Compound & System & Method & Remark & Axial ¹⁹³Ir hyperfine coupling b (A∥ = a + 2b) [MHz] \\
\hline
monoclinic HfO2 & iridium in an interstitial position (Ir_i), charge +2, spin 1/2, about Ci symmetry, nucleus: Ir with 4 O at 2.01 to 2.03 Å and 2 Hf at 2.58 Å, part of the defect and with the most spin & HSE06 & transition-metal guests' couplings missed their lab check; the orbital term is left out, and may be large; the isotropic part lacks core polarization; in a test radical the isotropic part was over 25% off the all-electron value & 13.5 \\